DFT results

Crystal & Space group & System & Method & Remark & Result \\
\hline
α-cristobalite SiO$_2$(101) surface with 4.9 single silanols/nm² & - & etch step (*O)SiF3 + H2O(g) + H2O(g) → *OH + H2O(g) + SiF3(OH)(g) (H2O breaking the last Si-O back bond, with a second H2O as the proton's relay; once the site has reacted with 2 HF), 1.63 nm² cell & rev-vdW-DF2//r2SCAN+rVV10 & r2SCAN+rVV10 missed its lab check on barriers; a higher saddle may lie on the way; the saddle covers only a later part of the step; the saddle covers only part of the step & backward barrier from the surface-bound products 0.63 eV \\
H adatom on the Ni-terminated (100) facet of δ-Ni$_2$Si, with lattice parameters b < a < c and 2.9 CH$_2$CHCH$_2$ per nm² preadsorbed & - & 1.05 nm² cell & rev-vdW-DF2 & this method missed its lab check on clean surfaces & formation energy w.r.t. H$_2$ gas -0.30 eV; adsorption energy difference from the bare surface (positive if weaker) -0.03 eV \\
α-Al2O3 & R-3c & N on O's site next to Zn on Al's site, charge -1, spin 1/2, about C1 symmetry, nucleus: N with 3 Al at 1.86 to 1.94 Å and 1 Zn at 2.20 Å, part of the defect and with the most spin & HSE06 & - & nitrogen-14 hyperfine interaction tensor eigenvalue closest to zero -17.7 MHz; ¹⁴N principal hyperfine coupling constant (middle by magnitude) -17.9 MHz; largest-magnitude principal value of the ¹⁴N hyperfine tensor 94.4 MHz; core-polarization correction to the ¹⁴N Fermi-contact hyperfine coupling -36.6 MHz \\
bare Ru(0001) & - & band of the rock of CH3 bonded to C (mixed with the C-C stretch of CH3 bonded to C; the 3rd highest in wavenumber of 5 such; 4 modes per cell) at the reacting site after the step SiH3(NiPr2) → SiH3* + NiPr2*, 1.0 nm² cell & r2SCAN+rVV10 & not checked against measurements; the product may have lower forms & I$_{IR}$ per cell (E ⊥ surface) 2.0 km/mol \\
bare Ir(111) & - & ordered monolayer of the sulfonic acid C12H26O3S (R-SO3H → RSO3* + ½ H2, R = dodecyl) & r2SCAN+rVV10 on rev-vdW-DF2 geometries & this kind of calculation missed its lab check & most favourable monolayer density in terms of energy per molecule (of 3.93, 4.49 and 5.24) 4.49 molecules/nm² \\
reaction Al(iPr-amd)(CH3)* → Al(iPr-amd)* + CH3* on Al-terminated NiAl(100) & - & iPr-amd: N,N'-diisopropylacetamidinate & r2SCAN+rVV10//rev-vdW-DF2 & the same calculation in rev-vdW-DF2 missed its lab check; a much lower path may exist & activation energy from the adsorbed reactant 1.29 eV \\
a-InGaZnO$_4$ surface with an areal OH density of 6.9 × 10¹⁴ cm⁻² & - & reaction OH* + H2O2 → OOH* + H2O (surface group's replacement), 1.16 nm² cell & HSE06-D3(BJ)//r2SCAN+rVV10 & not checked against measurements; one patch of a glass that a learned potential made & E(pre-reaction complex) − E(surface) − E(gas-phase reactant) -1.10 eV; final-state energy with the by-product desorbed, referenced to the isolated reactants 0.03 eV; reaction energy from separated reactants to separated products at the most favorable site found -0.10 eV; relative energy of the adsorbed product state before desorption (separated reactants = 0) -0.70 eV; ΔE for desorption of the volatile product 0.74 eV \\
individual V atom on the (111) surface of Pt & - & - & transition-state theory on RPBE with r2SCAN+rVV10's prefactor & the same calculation in r2SCAN+rVV10 missed its lab check on barriers; functionals disagree on its spin & jump rate per path along the easiest diffusion direction at 25 °C 1.3e+06 s⁻¹; jump rate per path along the easiest diffusion direction at 100 °C 2.6e+07 s⁻¹; jump rate per path along the easiest diffusion direction at 250 °C 7.4e+08 s⁻¹; jump rate per path along the easiest diffusion direction at 400 °C 4.8e+09 s⁻¹ \\